Simulation summary

dissociation of adsorbed MoO₃ into adsorbed MoO₂ and O on Mo(321) | rev-vdW-DF2 (remark: this method missed its lab check) | activation barrier from the adsorbed reactant 0.15 eV | energy of the transition state relative to the gas-phase reactant -7.22 eV